Crystal & Space group & System & Theory & Remark & Result \\
\hline
fluorinated hexagonal wurtzite (P6_3mc) ZnO(10-10) with 11.9 F/nm² & - & reaction Zn* + DME(g) → Zn(DME)* (DME = 1,2-dimethoxyethane) at a top Zn atom (originally bonded to 4 F and 1 O), surface unit cell of 1.34 nm² & RPBE//r2SCAN+rVV10 & not checked against measurements; the surface is metastable, as it has a lower form & reaction energy of the ligand's uptake -0.03 eV \\
gas-phase reaction Hf(SiH3)(OMe)3 → Hf(OMe)3 + SiH3 & - & - & a collision-limit estimate on CCSD(T)//PBE0-D3(BJ) & not checked against measurements & upper limit of log10 k∞ (k∞ in s⁻¹) at 200 °C -11.3; upper limit of log10 k∞ (k∞ in s⁻¹) at 300 °C -5.9; upper limit of log10 k∞ (k∞ in s⁻¹) at 400 °C -2.1 \\
CuAu-ordered GaAlAs2 & P-4m2, no. 115 & Hf_Ga defect, atomically ordered alloy & r²SCAN & - & Hf–As nearest-neighbour bond length for charge 0 2.57 angstrom; displacement of Hf from the lattice site in charge state 0 0.03 angstrom \\
Mo_3 on ML 1T-HfS2 & - & - & r2SCAN+rVV10 & this method missed its lab check; reactions weren't searched for, so a lower one may exist & relative energy of the surface-bond-cleaving geometry versus the lowest-lying intact geometry -1.88 eV \\
amorphous Al2O3 with 7.2×10¹⁴ OH/cm² & - & reaction O-H* + benzaldehyde → O-(benzaldehyde·H)*, 1.11 nm² supercell, gas pressure 10 Pa & transition-state theory on ωB97M-V//r2SCAN+rVV10 & r2SCAN+rVV10 missed its lab check on sticking probabilities; a higher saddle may lie on the way; no saddle was found; one patch of a glass that a learned potential made; other bonds change too; the path is probably at a poor site; the slab has a lower form & log10 of the forward rate per site in s⁻¹ at 250 °C, ignoring the reverse reaction 4.3 \\
Os & P63/mmc & free-standing 3.02 nm thick (0001) film, 14 atomic layers & PBEsol + non-self-consistent spin-orbit coupling on rescaled r2SCAN geometries & - & density of states at the Fermi level 0.680 states/(eV atom) \\
monoclinic hafnium(IV) oxide & P21/c, no. 14 & Ag_Hf defect, spin magnetic moments of 0 and 1 μB in charge states -1 and -2, respectively & r²SCAN & such values missed their lab check & 0 K emission peak width (FWHM) for capture of a CBM electron by the -1 charge state 0.50 eV \\
amorphous indium-zinc oxide (1:2 In:Zn) & - & O atom (bonded to 1 In and 2 Zn; 3.61 Å from the defect) at interstitial H (charge -1; as H on metal; nearest metals Zn at 1.6 Å, In at 2.0 Å, Zn at 2.3 Å, Zn at 2.8 Å and In at 3.3 Å) & LAK on r2SCAN geometries & such values missed their lab check; a learned potential made the glass; usually not the lowest form at this charge & oxygen-17 quadrupolar coupling C_Q 4.76 MHz \\
gaseous TaCl3(OtBu) & - & name: (tert-butoxo)trichlorotantalum & binary-encounter-Bethe (BEB) theory on Hartree-Fock orbitals with an ωB97M-V threshold & not checked against measurements; Hartree-Fock's electronic state may differ from DFT's & Maxwellian-averaged ionization rate coefficient at an electron temperature of 2 eV 5.4e-16 m³/s; Maxwellian-averaged ionization rate coefficient at an electron temperature of 3 eV 4e-15 m³/s; Maxwellian-averaged ionization rate coefficient at an electron temperature of 5 eV 2.7e-14 m³/s; Maxwellian-averaged ionization rate coefficient at an electron temperature of 10 eV 1.5e-13 m³/s \\
AlN(0001) with 75% of the surface Al atoms bearing NH2 and 25% bearing NH3 & - & 3-hexyne adsorbed, 1.00 nm² supercell, gas pressure 10 Pa & transition-state theory on optB88-vdW//r2SCAN+rVV10 & not checked against measurements; the polar slab has an unscreened field & log10 θ_mol,eq (fractional, non-reactive) at 250 °C -7.0 \\
a-In–Ga–Zn–O with cation ratio In:Ga:Zn = 1:2:1 & - & O atom (bonded to 3 Ga; 3.22 Å from the defect) at an O vacancy (charge +2; the missing O was bonded to 1 In, 2 Ga and 1 Zn; nearest metals Ga at 2.4 Å, Zn at 2.5 Å, In at 2.5 Å, Ga at 2.8 Å and Ga at 3.6 Å) & r²SCAN & not checked against measurements; a learned potential made the glass; without the cell's charged background, about 0.2 eV higher per unit of positive charge; with the core hole its sign may differ & initial-state O 1s core-level binding energy shift relative to the O average in the defect-free film -0.04 eV; change in the atom's initial-state O 1s binding energy on introducing the defect -0.16 eV \\
a-In–Ga–Zn–O with cation ratio In:Ga:Zn = 3:1:1 & - & O atom (bonded to 2 In, 1 Ga and 1 Zn; 2.62 Å from the defect) at interstitial H (charge +1; as a hydroxyl; nearest metals Ga at 2.5 Å, Zn at 2.6 Å, In at 2.7 Å, In at 2.9 Å and In at 3.1 Å) & LAK on r2SCAN geometries & such values missed their lab check; a learned potential made the glass & oxygen-17 quadrupolar coupling C_Q -2.86 MHz \\